| Formula | Symmetry | Method | Remark | Energy of formation [eV per atom] |
|---|---|---|---|---|
| AuP | Imma | PBEsol+D3(BJ) | doubtful: it includes the strain energy of another functional's geometry | 0.01 |
| BiSc3As4O16 | P2 | SevenNet-0 (machine-learned potential) | - | -1.96 |
| PdLa3Ba | I4mm | r²SCAN+D3(BJ)-ATM | - | -0.12 |
| Mo3B4 | Immm | HSE06 | - | -0.45 |
| PtSn2NbSe8 | P2/m | LDA | doubtful: it relaxed to a cell whose proportions differ from the given one's by over 8% | -0.42 |
| ordered MgS0.2Te0.8 | R3m | PET-OMat-S (machine-learned potential) | - | -0.95 |
| KCdIrH6 | F-43m | RPA@r²SCAN | - | -0.10 |
| PbMgPAs | I212121 | PET-MAD-S 1.6+D3(BJ) (machine-learned potential) | - | -0.21 |